{"compound": "MoTaHfC3", "space_group": "P3m1, trigonal", "method": "r2SCAN", "a [angstrom]": 3.180, "unit-cell edge length c [angstrom]": 7.716, "volumetric mass density [g/cc]": 12.08, "average nearest-neighbor distance [angstrom]": 2.226, "shortest Hf–X distance (X in the first shell) [angstrom]": 2.261, "maximum first-shell bond length around hafnium [angstrom]": 2.298}
{"compound": "TaOS", "space_group": "Pmn21, orthorhombic", "system": "at 1.5 GPa", "method": "PBE", "average volume per atom [Å³ per atom]": 16}